crystal  space group  system  method  H2O adsorption energy ΔE_ads in the molecular state from r2SCAN [eV]
HfZrC2  P4/mmm  (110) surface  DFT (r2SCAN)  -0.69
FeIr4 intermetallic  I4/m  (121) surface plane  DFT (r2SCAN)  -0.58
SrCu2Al3 intermetallic  Cmcm  (110) surface plane  DFT (r2SCAN)  -0.89
P1 Sc3 Te3  P2_1/m  (001) surface plane  DFT (r2SCAN)  -0.86
hafnium titanium aluminum nitride HfTi2AlN  Cmcm  (130) surface plane  DFT (r2SCAN)  -0.93
Cu3Au2 intermetallic  P4/m  (121) surface plane  DFT (r2SCAN)  -0.40
hafnium titanium nitride HfTiN2  R-3m  (10-14) surface plane  DFT (r2SCAN)  -0.73
hafnium zirconium silicide HfZr5Si4  P4/m  (001) surface plane  DFT (r2SCAN)  -0.92
CaIn2Bi intermetallic  P4/mmm  (001) surface plane  DFT (r2SCAN)  -0.76
hexagonal Mn3Ge  P63/mmc  (0001) surface  DFT (r2SCAN)  -0.36
lanthanum germanide LaGe2  Cmmm  (010) surface plane  DFT (r2SCAN)  -0.96
TiPd3In intermetallic  P4/mmm  (110) surface plane  DFT (r2SCAN)  -1.09